First-principles data

| Crystal | Case | Method | Remark | Result |
|---|---|---|---|---|
| B/Cu(100) penetration TS | 1.7 B atoms/nm², between its most stable site on the surface and that up to 2.15 Å deep | rev-vdW-DF2 | - | height of B above the clean surface's top atoms -0.27 Å; distance from B to the nearest Cu 1.92 Å; Bader charge of B -0.15 e |
| subsurface B interstitial at the Si-terminated ZrSi2(021) surface | axes c < a < b, 1.6 B atoms/nm², most stable site up to 2.58 Å deep | rev-vdW-DF2 | metastable, as a structure with a displaced host atom lies lower | height of B above the clean surface's top atoms -2.51 Å; distance from B to the nearest Si 2.07 Å; Bader charge of B -1.29 e |